DFT results

## Li2NiO3 (space group C2/c)
r2SCAN+U results
heat of formation: -1.60 eV per atom

## AgLa15O24 (space group I4/m)
r²SCAN results
volume: 17.0 Å3/atom